First-principles data

crystal & symmetry & functional & ω$_p$ [eV] & Fermi velocity v$_F$ (rms) [×10⁵ m/s] & ρ$_{0λ}$ product [×10⁻¹⁶ Ω m²] & lowest plasma frequency ω$_p$ [eV] & maximum plasma energy ħω_p [eV] & electrical resistivity times electron mean free path (ρ·λ) for transport along the best axis [×10⁻¹⁶ Ω m²] \\
\hline
NbPd14Au & P4/mmm & DFT (r2SCAN) & 3.91 & 3.37 & 12.8 & 3.31 & 4.18 & 11.9 \\
Ba$_2$Pd$_2$Ag & Immm & DFT (r2SCAN) & 3.19 & 5.27 & 27.3 & 2.26 & 3.66 & 22.3 \\